hydroxylated (101) face of α-cristobalite SiO₂ with 4.9 OH nm⁻² present as single silanols, gain peak (mostly the O-H stretch of weakly hydrogen-bonded OH bonded to Mg and Si) in the infrared difference spectrum (after less before, reacting groups only, field normal to the surface, 20 cm-1 line width) of the step Mg-O-H* + HfCl4 → Mg-O-HfCl3* + HCl (earlier: MgCp2 binds at O-H and loses Cp as CpH, then H2O replaces the grafted group's Cp with OH, releasing CpH), 1.6 nm² cell by r²SCAN+rVV10 (remark: such values missed their lab check in r2SCAN+rVV10; other bonds also changed, which the equation doesn't show; the product may have lower forms) → ν̃_harm 3589 cm⁻¹
hafnium zirconate (Pc, monoclinic), La–Si complex (La_{Zr}–Si_{Hf}), polar orthorhombic phase, Hf and Zr in alternate (001) planes, charge -1 by r2SCAN meta-GGA (remark: such values missed their lab check) → initial-state shift in O 1s core-electron binding energy (ΔCEBE) from its perfect-crystal value, for a single atom 1.1 Å from the defect center -0.04 eV, initial-state ΔEB(O 1s), defective minus perfect crystal, for a single atom 2.1 Å from the defect centre (lower signed value of 2 site types there) -0.21 eV, O 1s BE shift vs. defect-free bulk in the initial-state approximation (single atom 2.1 Å from the defect centre, higher-valued of 2 environments at this distance) 0.31 eV, initial-state shift in O 1s core-electron binding energy (ΔCEBE) from its perfect-crystal value, for a single atom 2.4 Å from the defect center 0.14 eV, initial-state shift in O 1s core-electron binding energy (ΔCEBE) from its perfect-crystal value, for a single atom 3.0 Å from the defect center -0.24 eV, initial-state shift in O 1s core-electron binding energy (ΔCEBE) from its perfect-crystal value, for a single atom 3.1 Å from the defect center -0.46 eV
ferroelectric orthorhombic hafnium(IV) oxide, Sc–Si complex (Sc_{Hf}–Si_{Hf}), charge 0, spin 1/2, about C1 symmetry, nucleus: Hf with 7 O at 2.03 to 2.29 Å, 4.77 Å from the atom with the most spin by DD-PBE0 on HSE06 geometries (remark: a lower, rearranged state exists; the electron may be partly the host's own; the isotropic part lacks core polarization) → A_iso(¹⁷⁷Hf) 1.89 MHz, axial part (A∥ − A_iso)/2 of the ¹⁷⁷Hf hyperfine tensor 0.33 MHz
a-InGaO (In:Ga = 1:2), O atom (bonded to 1 In and 2 Ga; 2.41 Å from the defect) at an O vacancy with two H 3.5 and 4.1 Å away (charge 0; as two H on metals; the missing O was bonded to 1 In and 2 Ga; the metals nearest to the vacant site are Ga at 2.0 Å, In at 2.0 Å, Ga at 2.3 Å, In at 3.0 Å and In at 3.5 Å) by r2SCAN meta-GGA (remark: such values missed their lab check; a learned potential made the glass) → ¹⁷O NMR quadrupolar coupling parameter C_Q 6.20 MHz, EFG asymmetry parameter η 0.17